{"formula": "fluorite CoSi2(110) with a flat, clean surface", "case": "in-plane cell area 120 Å²", "xc": "r2SCAN meta-GGA", "remark": "the bare face reconstructs in this cell", "top interlayer relaxation Δd12 (negative = contraction) [%]": -2.3}
{"formula": "Al/Sc-terminated L12 Al3Sc(110) with a flat, clean surface", "case": "primitive surface cell", "xc": "r2SCAN meta-GGA", "top interlayer relaxation Δd12 (negative = contraction) [%]": -4.0}
{"formula": "Pmmn Cu3Al(100) with a flat, clean surface", "case": "92 Å² surface cell, with the a axis shorter than b", "xc": "r2SCAN meta-GGA", "top interlayer relaxation Δd12 (negative = contraction) [%]": 0.6}
{"formula": "Al-terminated θ-CuAl2(100) with a flat, clean surface", "case": "cut with its top layer 1.09 Å above the next (Al) layer, 115 Å² surface cell", "xc": "r2SCAN meta-GGA", "remark": "the bare face reconstructs in this cell", "top interlayer relaxation Δd12 (negative = contraction) [%]": -24.2}
{"formula": "D513 Cu2Al3(11-20) with a flat, clean surface", "case": "in-plane cell area 142 Å²", "xc": "r2SCAN meta-GGA", "top interlayer relaxation Δd12 (negative = contraction) [%]": 1.4}
{"formula": "bare, step-free FeB-type TiSi(100) surface with Si as the terminating layer", "case": "cut leaving the top layer 0.57 Å over a (Si) layer, smallest surface repeat unit", "xc": "r2SCAN meta-GGA", "top interlayer relaxation Δd12 (negative = contraction) [%]": -33.6}
{"formula": "Si-terminated MnP-type PtSi(100) with a flat, clean surface", "case": "cut with its top layer 0.96 Å above the next (Pt) layer, primitive surface cell", "xc": "r2SCAN meta-GGA", "top interlayer relaxation Δd12 (negative = contraction) [%]": -7.7}
{"formula": "Co-terminated B20 CoSi(111) with a flat, clean surface", "case": "cut with its top layer 0.71 Å above the next (Si) layer, primitive surface cell", "xc": "r2SCAN meta-GGA", "top interlayer relaxation Δd12 (negative = contraction) [%]": -29.1}
{"formula": "clean, atomically flat fcc Cu(221)", "case": "primitive surface mesh", "xc": "r2SCAN meta-GGA", "top interlayer relaxation Δd12 (negative = contraction) [%]": -14.2}
{"formula": "Al/Zr-terminated L12 Zr3Al(100) with a flat, clean surface", "case": "primitive surface mesh", "xc": "r2SCAN meta-GGA", "top interlayer relaxation Δd12 (negative = contraction) [%]": -4.9}
{"formula": "atomically flat, clean B20 PtAl (110) surface with Al termination", "case": "termination whose top layer sits 0.65 Å above the next (Al/Pt) layer, primitive surface unit cell", "xc": "r2SCAN meta-GGA", "top interlayer relaxation Δd12 (negative = contraction) [%]": -13.8}
{"formula": "bare, step-free CrB-type ZrSi(010) surface with Zr as the terminating layer", "case": "cut leaving the top layer 0.67 Å over a (Si) layer, smallest surface repeat unit", "xc": "r2SCAN meta-GGA", "top interlayer relaxation Δd12 (negative = contraction) [%]": -65.3}
{"formula": "L12 Al3Zr(111) with a flat, clean surface", "case": "primitive surface mesh", "xc": "r2SCAN meta-GGA", "top interlayer relaxation Δd12 (negative = contraction) [%]": 3.9}
{"formula": "C49 TiSi2(001) with a flat, clean surface", "case": "primitive surface cell", "xc": "r2SCAN meta-GGA", "top interlayer relaxation Δd12 (negative = contraction) [%]": -1.6}
{"formula": "D022 Al3Ta(112) with a flat, clean surface", "case": "primitive surface mesh", "xc": "r2SCAN meta-GGA", "top interlayer relaxation Δd12 (negative = contraction) [%]": 1.6}
{"formula": "bare, step-free MnP-type IrSi(101) surface with Ir as the terminating layer", "case": "cut leaving the top layer 0.21 Å over a (Si) layer, smallest surface repeat unit", "xc": "r2SCAN meta-GGA", "top interlayer relaxation Δd12 (negative = contraction) [%]": -76.0}
{"formula": "bare, step-free CsCl-type RuAl(210) surface with Ru as the terminating layer", "case": "primitive surface mesh", "xc": "r2SCAN meta-GGA", "top interlayer relaxation Δd12 (negative = contraction) [%]": -16.4}
{"formula": "flat, uncovered (100) face of CuAl in the C2/m structure, ending in a layer of Cu atoms", "case": "cut with its top layer 0.14 Å above the next (Al) layer, primitive surface cell, cell with β = 125°", "xc": "r2SCAN meta-GGA", "top interlayer relaxation Δd12 (negative = contraction) [%]": -5.2}
{"formula": "bare, step-free CsCl-type IrAl(111) surface with Ir as the terminating layer", "case": "primitive surface mesh", "xc": "r2SCAN meta-GGA", "top interlayer relaxation Δd12 (negative = contraction) [%]": -33.7}
{"formula": "D019 Al3Y(0001) with a flat, clean surface", "case": "in-plane cell area 137 Å²", "xc": "r2SCAN meta-GGA", "top interlayer relaxation Δd12 (negative = contraction) [%]": -0.4}
{"formula": "Al-terminated D022 Al3Ti(101) with a flat, clean surface", "case": "cut leaving the top layer 0.87 Å over a (Ti) layer, smallest surface repeat unit", "xc": "r2SCAN meta-GGA", "top interlayer relaxation Δd12 (negative = contraction) [%]": -14.5}
{"formula": "Al-terminated D022 Al3Nb(101) with a flat, clean surface", "case": "cut leaving the top layer 0.88 Å over a (Nb) layer, smallest surface repeat unit", "xc": "r2SCAN meta-GGA", "top interlayer relaxation Δd12 (negative = contraction) [%]": -10.4}
{"formula": "bcc Mo(310) with a flat, clean surface", "case": "primitive surface cell", "xc": "r2SCAN meta-GGA", "top interlayer relaxation Δd12 (negative = contraction) [%]": -21.1}